First-principles data

Formula & Case & Method & Remark & Energy penalty for substitutional occupancy by Bi relative to its most stable state there [eV] & Energy of the Bi_Rh–v_Rh pair above the most favourable Bi configuration there [eV] \\
\hline
Bi diffusion along the coincidence interface of Rh(111) with Ti-terminated TiN(111) & matched at 16:13 surface cells, rotated by 13.9°, TiN strained by -0.4% and -0.4% & RPBE & the same calculation in r2SCAN missed its lab check; an idealized interface & 0.00 & 0.94 \\